DFT results

SevenNet-l3i5 (machine-learned potential) predicts that neutral Bi_i in Ba3Bi4O12 (Im-3) (38-atom cell, chemical potentials of the pure elements) has an E_form of -3.33 eV. TM predicts that the (010) face of AlAs5B2Ga2 (Cm) (5.6 Å thin film) (remark: doubtful: it includes the strain energy of another functional's geometry) has an E_surf of 0.87 J/m^2. DFT-r2SCAN predicts that CuNi2Ru2 (P-3m1) has a density of states N(E) averaged over approximately E_F ± 0.4 eV of 1.044 states/eV per atom. DFT (LDA) gives cadmium(II) selenide (CdSe) (C2) a density of states N(E) averaged over approximately E_F ± 0.4 eV of 0.056 states/eV per atom. HISS gives neutral Al_Nb (next to 4 Nb and 12 V) in AlNb3V8 (P3m1) (simulation box of 36 atoms) a density of states N(E) averaged over approximately E_F ± 0.4 eV of 0.763 states/eV per atom. HSE06+D3(BJ) predicts that BiS2Sb3Se4 (Pm) has a volume per atom of 25.1 Å^3/atom. HSE12s predicts that the (100) face of Au3Pd4Sn (I4/mmm) (8.4 Å thin film) has a calculated E_g of 0.00 eV. DFT-r2SCAN predicts that the (11-20) face of AgK2Rb3Sb2 (R-3m) (9.1 Å thin film) has an E_surf of 0.35 J/m^2. TPSS predicts that Cd2SeTe (Pmn21) has a calculated E_g of 0.60 eV. HISS gives Ga2Ir2MgNiZr3 (Amm2) a calculated E_g of 0.00 eV. DFT-HSE06 predicts that neutral As_In (next to 3 As and 1 P) in As5Ga2In5P2 (Imm2) (simulation box of 28 atoms) has a calculated max. energy gap near E_F of 0.526 eV and a calculated energy gap between occupied and unoccupied states of 0.526 eV. DFT-r2SCAN gives neutral V_As (site 1 of 2) in Al2As3Ga2Sb (Cmm2) (simulation box of 32 atoms) an average outward displacement of the defect's nearest neighbors of -0.304 Å and a maximum change in position of a host atom of 0.603 Å. r2SCAN+D3(BJ) gives a sheet of hafnium disulphide (HfS2) (R-3m) (number of layers: 3) an electron effective mass m* of 0.44 m_0. HLE16 gives F5FeRb2 (P4/mmm) (remark: not the ground state) a highest spin moment of any atom of 4.159 Bohr magnetons. As measured, F5FeRb2 (Pnma) has an ordered moment of 3.4 μB (for Fe, extrapolated to low temperature, non-collinear, neutron diffraction). DFT-PBEsol gives Ti5Co4Cu (P4/mmm) a transverse sound velocity v_t of the polycrystalline aggregate of 2.432 km s⁻¹ and a Debye temperature Θ_D from the average sound velocity of 348.3 K. DFT-r2SCAN gives neutral V_In in Hf5In3 (P63/mcm) (simulation box of 32 atoms) an average outward displacement of the defect's nearest neighbors of -0.069 Å and a maximum change in position of a host atom of 0.334 Å. DFT-r2SCAN gives Ti4SiN3 (P63/mmc) a density of states N(E) averaged over approximately E_F ± 0.4 eV of 0.465 states/eV per atom. vdW-DF-C09 predicts that the (110) face of Mo5W4 (I4/mmm) (6.7 Å thin film) (remark: doubtful: it includes the strain energy of another functional's geometry) has an E_surf of 3.68 J/m^2. DFT-r2SCAN gives Ti_Co in CoGaMn2 (F-43m) (12.5% Ti-doped) (remark: doubtful) a lattice parameter along the a axis of 5.924 Å, an avg. dopant–NN distance (8 neighbors) of 2.662 Å and a relative change in mean atomic volume of 1.578 %. DFT-HSE06 predicts that neutral Ag_Se in AgPd2Se4 (Fd-3m) (simulation box of 56 atoms) has a density of states N(E) averaged over approximately E_F ± 0.4 eV of 0.377 states/eV per atom. DFT-r2SCAN predicts that a (001) film of Co2Ni (about 10 Å thick ({100} on the underlying cubic axes), with Fe for the outermost Co) has a density of states N(E) averaged over approximately E_F ± 0.2 eV of 0.871 states/eV per atom and a highest spin moment of any atom of 3.089 Bohr magnetons. vdW-DF-cx predicts that the (100) face of N2Se2Sr5 (C2/m) (11.5 Å thin film) (remark: doubtful: it includes the strain energy of another functional's geometry) has an E_surf of 0.59 J/m^2. DFT-r2SCAN predicts that BiCd2Sb3Sn2 (C2) has a mass per unit volume of 6.022 g/cm³, a mean nearest-neighbour (NN) spacing of 2.835 Å, a lattice parameter along the a axis of 14.65 Å, a unit cell dimension b of 6.577 Å, a unit cell dimension c of 6.644 Å and a β angle of the conventional unit cell of 116.8 degrees. DFT-HSE06 predicts that CeCu2Si2 (I4/mmm) has a calculated E_g of 0.00 eV. Experiment gives it a band gap of 0 eV (a metal, no gap).